Calculated properties

[PBEsol ΔSCF on r2SCAN+rVV10 geometries] (2×2) phase of fcc-site O on Ir(111) at 1/4 ML coverage, C atom (bonded to 3 H and N; C-N 1.35 Å; one of 2 alike) of intact adsorbed ZrCp(NMe2)3, coverage 0.98 per nm² (remark: not checked against measurements): C 1s XPS chemical shift vs. C bonded to 3 H and N in gas-phase CpZr[N(CH3)2]3 (adsorbate-free surface work function added) = -0.35 eV
[LAK ΔSCF on r2SCAN geometries] amorphous In-Ga-Zn-O (In:Ga:Zn = 1:1:2), Zn atom (neighbours O at 1.97, 1.99 and 2.00 Å; H at 1.58 Å; nearest metal Zn at 2.91 Å; 1.58 Å from the defect) at an O vacancy holding one H (charge -1; as H on metal; the missing O was bonded to 1 In, 1 Ga and 2 Zn; nearest metals In at 1.7 Å, Zn at 2.1 Å, Zn at 2.2 Å, Ga at 2.6 Å and Ga at 3.5 Å) (remark: not checked against measurements; a learned potential made the glass; metals trap two of the electrons, and in HSE06 such forms are almost never as stable as charge +1; without the cell's charged background, about 0.2 eV higher per unit of positive charge): XPS chemical shift ΔE_b of the Zn 2p level relative to its mean in the defect-free film = 0.31 eV
[rev-vdW-DF2] SiH2CH3 adsorbed on Ru/Si-terminated CsCl-type RuSi(110) precovered with 8.2 CH3 per nm², 0.97 nm² cell (remark: the surface itself rearranges; the layer rearranges into a higher form than its reference, and a lower one may exist): adsorbate net charge from Bader charge analysis = 0.19 e, ΔΦ_ads = -0.47 eV, highest harmonic vibrational frequency of the adsorbate = 3015 cm-1
[GGA-PBEsol] Ru on the Co site at the coincidence interface between B20 CoSi(001) and O-terminated α-quartz SiO2(0001), one solute atom per 1.54 nm², matched at 8:7 surface cells, rotated by 0°, SiO2 strained by 2.9% and 1.8% (remark: not checked against measurements; an idealized interface, with no sites tried inside the SiO2; the partner has distorted; the host has moments that may be an artifact; the interface was relaxed in a higher electronic state): minimum segregation energy over all sites, relative to a substitutional site in bulk CoSi (negative if bound) = -0.65 eV
[ωB97X-D3(BJ)] gaseous Mo(CO)5(SMe2), name: pentacarbonyl(dimethyl sulfide)molybdenum: shortest center-to-ligand Mo-C distance = 1.992 Å, longest Mo–C distance from the central atom to a ligand = 2.058 Å, Mo–S separation = 2.528 Å, smallest C–Mo–C valence angle = 89 deg, largest ∠C–Mo–C = 180 deg, smallest C–Mo–S bond angle = 89 deg
[r2SCAN on r2SCAN+rVV10 geometries] AlN(10-10) surface with every topmost Al capped by one NH2 and every topmost N by one H, surface N atom (bonded to 2 H and Al, and to Zr of the adsorbate; 0.1 Å above the adsorbate-free surface's top heavy atom; one of 2 alike) beside intact adsorbed ZrCl4, coverage 1.08 per nm²: ground-state QTAIM charge of N = -1.56 e, N Bader charge (core-hole state, incl. hole charge) = -1.42 e
[HSE06] α-TeO2 (space group P41212), interstitial Ar atom (Ar_i) (remark: the guest may have taken a host atom's site; this charge state isn't settled): d_NN(Ar–O) at q = +2 = 2.63 Å
[DD-r2SCAN] cubic BAs (space group F-43m), Si on As's site next to a vacancy of B, in its lowest form at each charge (remark: not checked against measurements): lowest eigenvalue of the elastic dipole tensor in charge state -1, with the Fermi level at the VBM (positive for lattice expansion) = -10.7 eV, median eigenvalue of P_ij for q = -1 and E_F = E_v (positive = lattice expansion) = -3.4 eV, largest principal value of the elastic dipole tensor in charge state -1 with the Fermi level at the VBM (positive for lattice expansion) = 5.4 eV
[r2SCAN ΔSCF] 2H-MoS2 (space group P63/mmc), Ti on Mo's site, 2H polytype, at the measured lattice, charge 0, atom: Mo with 6 S at 2.39 to 2.40 Å, 3.2 Å from the defect (remark: such values missed their lab check, which had only other elements): binding-energy shift of the Mo 3d photoemission peak from its position in the defect-free material = -0.31 eV, initial-state Mo 3d binding-energy shift with respect to the pristine crystal = -0.23 eV, core-hole screening component of the molybdenum 3d XPS chemical shift vs. the defect-free crystal = -0.08 eV
[LAK on r2SCAN geometries] amorphous In-Ga-Zn-O (In:Ga:Zn = 2:1:3), O atom (bonded to 1 In and 4 Zn; 3.70 Å from the defect) at interstitial H (charge +1; as a hydroxyl; nearest metals Zn at 2.4 Å, Zn at 2.5 Å, Zn at 2.6 Å, Ga at 2.9 Å and Zn at 3.2 Å) (remark: such values missed their lab check; a learned potential made the glass; includes a lasting rearrangement of the glass; the sign means little, as η is near 1): ¹⁷O quadrupole coupling C_Q (eQV_zz/h) = 1.06 MHz
[r²SCAN] orthorhombic antipolar ZrO2 (space group No. 61, Pbca) containing cerium on 12.5% of its cation sites, clamped to the polar phase's (001) plane at 0% biaxial strain, in its own lowest orientation, one quasi-random Zr28Ce4O64 cell (remark: not checked against measurements): energy relative to the polar orthorhombic Pca2_1 film = 0.6 meV per formula unit
[r2SCAN+rVV10] Sn-doped polar orthorhombic HfO2 (Pca2₁) with Sn on 6.25% of cation sites, clamped to the polar phase's (001) plane at +2% biaxial strain, in its own lowest orientation, one quasi-random Hf30Sn2O64 cell: Bader charge of Sn (average) = 2.58 e, Bader charge of Hf (average) = 2.73 e, Bader charge of O (average) = -1.36 e
[a mean-field microkinetic model on RPBE//rev-vdW-DF2 (worse than guessing on published processes)] thermal ALD of Ni2Al3 on Al-terminated Ni2Al3(10-11) from NiCl2, then Al(CH3)3, doses: 10 Pa for 2 s then 100 Pa for 10 s, with 5 s purges (remark: this model missed its lab check; growth may be false or begin too cold, as the functionals may put it too far downhill; growth from the precursor alone may be false; saturation is unsure, as dense layers rebuild the surface; no growth of Ni2Al3; not yet steady): net Al gain per ALD cycle at a substrate temperature of 100 °C = 0.00 atoms/nm², net Ni gain per ALD cycle at a substrate temperature of 100 °C = 0.014 atoms/nm²
[G0W0@ωB97X-D3(BJ)//ωB97X-D3(BJ)] gaseous SiH(NEt2)2, name: bis(diethylamido)hydridosilicon (remark: not checked against measurements): binding energy of occupied level 7, counted from the highest, with levels of like energy grouped = 12.3 eV, binding energy of occupied level 8, counted from the highest, with levels of like energy grouped = 12.5 eV, binding energy of occupied level 9, counted from the highest, with levels of like energy grouped = 12.7 eV, binding energy of occupied level 10, counted from the highest, with levels of like energy grouped = 13.0 eV, binding energy of occupied level 11, counted from the highest, with levels of like energy grouped = 13.3 eV, binding energy of occupied level 12, counted from the highest, with levels of like energy grouped = 13.9 eV
[collision-limit rate theory on r2SCAN-D4//ωB97X-D3(BJ)] reaction of Ta(NH2)3F2 with NH3 to form Ta(NH2)4F and HF in the gas phase (remark: the same calculation in ωB97M-V missed its lab check on rates; no saddle was found, and the real rate may be far lower): log10 of an upper limit on the rate constant (cm³ molecule⁻¹ s⁻¹) at 100 °C in the high-pressure limit = -25.1, log10 of an upper limit on the rate constant (cm³ molecule⁻¹ s⁻¹) at 200 °C in the high-pressure limit = -21.8, log10 of an upper limit on the rate constant (cm³ molecule⁻¹ s⁻¹) at 300 °C in the high-pressure limit = -19.6, log10 of an upper limit on the rate constant (cm³ molecule⁻¹ s⁻¹) at 400 °C in the high-pressure limit = -18.0
[rev-vdW-DF2//r2SCAN+rVV10] EtOH adsorbed on bare amorphous Al2O3, coverage 0.90 per nm², intact (remark: not checked against measurements; one small patch, and a learned potential made the glass; at best metastable, as a reacted form is lower in r2SCAN+rVV10): ΔE_ads (negative means binding) = -1.43 eV
[r2SCAN+rVV10] amorphous SiO2 surface model (OH coverage = 4.1 nm⁻²), band of the bend of OH bonded to Si (mixed with the motion of the slab's own bonds; Si-O stretch of OH bonded to Si; the 2nd highest in wavenumber of 3 such; one mode per cell) at the reacting site before the step O-H* + Hf(NEtMe)4 → O-Hf(NEtMe)3* + HNEtMe, 1.5 nm² cell (remark: such values missed their lab check in r2SCAN+rVV10; one small patch, and a learned potential made the glass; less sure, as it couples to atoms that were held): harmonic vibrational frequency = 870 cm-1
[r²SCAN] amorphous In-Zn oxide (In:Zn = 2:1), In atom (bonded to 5 O; to 6 O without the defect; 2.36 Å from the defect) at an O vacancy holding one H (charge +1; as H on metal; the missing O was bonded to 4 In; nearest metals In at 1.9 Å, In at 2.4 Å, In at 2.4 Å, In at 2.8 Å and Zn at 3.5 Å) (remark: such values missed their lab check, which had only other elements; a learned potential made the glass): QCC C_Q for In-115 = -99 MHz, EFG asymmetry parameter η = 0.26
[r2SCAN+rVV10] bare GaP (110) surface, reaction In(CH3)3(g) → In(CH3)2* + CH3* (dissociative adsorption; In(CH3)2 goes to the P atom and CH3 to the Ga atom) at two bonded surface atoms (bare Ga and bare P), 1.25 nm² cell (remark: its k-points omit Γ, so the gap may be too wide): top of the slab's occupied states referenced to vacuum before the step = -5.79 eV, slab LUMO energy relative to vacuum before the reaction step = -3.92 eV
[PBEsol on rescaled r2SCAN geometries] cubic Nb (space group Im-3m), free-standing (110) nanofilm (thickness 0.7 nm), 3 atomic layers, with 6.4 F atoms/nm² adsorbed in an ordered layer on the top face (remark: not checked against measurements): adsorption energy per F atom relative to ½ F2 (negative = bound, no ZPE) = -4.68 eV
[HSE06 on r2SCAN geometries] In-site-doped In2O3 (Ia-3) with [Mn]/([Mn] + [In]) = 3.12% (9.5×10²⁰ cm⁻³), periodic array of neutral dopants, site beside 6 O, at the undoped r2SCAN lattice, site symmetry 2, no spin-orbit coupling (remark: not checked against measurements; another form is close in energy, and other methods may prefer it): calculated mean energy of the in-gap dopant band (majority spin, VBM = 0) = 0.58 eV, calculated energy of the in-gap impurity band bottom in the majority-spin channel with respect to the valence band edge = 0.56 eV, calculated in-gap impurity band (IB) upper edge for majority spin (VBM = 0) = 0.59 eV, electron filling of the in-gap majority-spin dopant band = 100 %, dopant (Mn) contribution to the spin-majority defect band in the gap = 32 %, contribution of the atoms neighboring Mn to the majority-spin in-gap impurity band = 50 %
[ωB97M-V/SMD//B3LYP-D4] intermediate in aqueous H2O2 oxidation of the Si-Si bond of Si(SiH3)F2-SiH3, a silicon cluster model, 4 further explicit waters, etchant at 1 mol/L, multistep oxidation; at this point: adduct: WBI of the Si–Si bond to the leaving group = 0.90, net atomic charge of the silicon centre from intrinsic atomic orbitals = 1.17 e, IAO partial charge of the leaving silicon atom = 0.31 e, Wiberg index of the Si–O bond just formed = 0.48
[HSE06] a Ge vacancy near the interface of HfO2 on Ge(001), 1.8 Å into the Ge from interface 1, the upper (001) face of Ge against HfO2, at a site bonded to 4 Ge (remark: one site in one model; one charge is only metastable; the defect moves or rebonds away from this site; includes a wider rearrangement of the stack; not converged with the cell's size; this method missed its lab check; includes rebonding): vertical (Franck–Condon) transition level from charge state +1 to +2, above E_V of Ge = 0.01 eV, structural relaxation energy after vertical charging, q = +1 to q = +2 = 1.08 eV, configuration-coordinate difference ΔQ between the +2 and +1 charge states = 24.4 amu^½ Å
[LAK on r2SCAN geometries] amorphous In-Ga-Zn-O (In:Ga:Zn = 5:1:3), In atom (bonded to 5 O; 3.83 Å from the defect) at interstitial H (charge -1; as a hydroxyl; nearest metals Zn at 2.6 Å, In at 2.6 Å, Ga at 2.6 Å, Zn at 2.6 Å and Ga at 2.7 Å) (remark: such values missed their lab check, which had only other elements; a learned potential made the glass; it may ionize in a larger cell; metals trap two of the electrons, and in HSE06 such forms are almost never as stable as charge +1; includes a lasting rearrangement of the glass): QCC C_Q for In-115 = 256 MHz
[ωB97X-D3(BJ)] transition state of the gas-phase abstraction Cu(P(CH3)3)(acac) + OH → Cu(P(CH2)(CH3)2)(acac) + H2O, doublet path; acac: acetylacetonate: C-H distance (breaking bond) = 2.02 Å, MBO(C–H) for the breaking bond = 0.20, O-H distance (forming bond) = 1.00 Å, MBO of the forming O–H bond = 0.86
[LAK on r2SCAN geometries] amorphous In-Ga-Zn oxide (In:Ga:Zn = 1:4:1), Zn atom (bonded to 4 O; 2.64 Å from the defect) at an O vacancy holding one H (charge -1; as H on metal; the missing O was bonded to 2 Ga and 1 Zn; nearest metals Ga at 1.5 Å, Ga at 1.5 Å, Zn at 2.1 Å, Zn at 3.5 Å and Zn at 3.6 Å) (remark: such values missed their lab check; a learned potential made the glass; metals trap two of the electrons, and in HSE06 such forms are almost never as stable as charge +1): nuclear quadrupole coupling constant C_Q of ⁶⁷Zn = 40.4 MHz
[HSE06] model 3 of an O vacancy near the interface of SiO2 on polar 4H-SiC faces, 0.8 Å into the amorphous SiO2 from interface 1, the Si face, (0001), of 4H-SiC against SiO2, at a site bonded to 2 Si (remark: one site in one model; shallow levels aren't counted): stable charge state q for all Fermi levels in the 4H-SiC gap = 0.00 e
[r2SCAN+rVV10] MgZnSe2 (space group P-4m2), Li on Zn's site, an ordered alloy: unpaired-electron count n_unp at a net charge of 0 = 1, unpaired-electron count n_unp at a net charge of -1 = 0.0
[harmonic transition-state theory on RPBE//rev-vdW-DF2] the reaction Ni(iPr-amd)2* → Ni(CH3CH(CH2)NC(CH3)NCH(CH3)CH3)(iPr-amd)* + H* on Al/Ni-terminated NiAl(110) precovered with 21.9 Ni per nm², 1.64 nm² cell, iPr-amd: N,N'-diisopropylacetamidinate (remark: the barrier may be far too high, as the path may not begin at the reactant's lowest pose; the surface itself rearranges; the program warned about an electronic state; may be too fast, as any rise to the separated fragments isn't counted): log₁₀ of the surface reaction probability per collision from the gas phase at 300 °C = -10.1
[PBE0-D3(BJ)/SMD//B3LYP-D4] the aqueous cleavage of the Mo-O bond of MoO2(OH)-OMoO2OH (a cluster model of MoO3) by water, 2 further explicit waters, in pure water, hydrolysis (remark: this method missed its lab check; the metal has fewer neighbors than in many solids, so may react far more easily than its film; the metal may hold too few waters; ωB97M-V's barriers on metals are below measured ones; forms with a further bridge, which can be much lower, were left out): ΔG‡ at 25 °C (maximum rise in G from the reactants or any prior minimum) = 39.5 kJ mol⁻¹, log10 of the per-bond transition state theory rate in s⁻¹ at 25 °C in pure H2O = 5.9
[B2GP-PLYP-D3(BJ)//ωB97X-D3(BJ)] LaCl2(CO)⁻ + Cl dissociation channel of electron attachment to an isolated LaCl3(CO) molecule (remark: not checked against measurements): thermodynamic threshold energy at 0 K = 3.78 eV
[PBEsol (partly with r2SCAN force constants) + T-matrix and Boltzmann transport] wurtzite GaN (space group P63mc), Cr on Ga's site, neutral, 3 unpaired electrons, 1e20 defects/cm³, averaged over directions (remark: the same calculation in r2SCAN missed its lab check; leaves out scattering by the defect's spin or reorientation; from a small supercell, whose images affect the defect strongly; the force constants are rough; sensitive to a small gap between the defect's levels): LTC at 300 K with the defect modelled solely by its mass difference ΔM = 200 W/(m·K), lattice thermal conductivity at 300 K with defect scattering from force-constant changes only = 102 W/(m·K)